Ni3Si in Fm-3m, cubic; DFT-r2SCAN; volume per atom 10.5 A^3/atom
PdSrSi3 in I4mm, tetragonal; DFT-r2SCAN; volume per atom 18.6 A^3/atom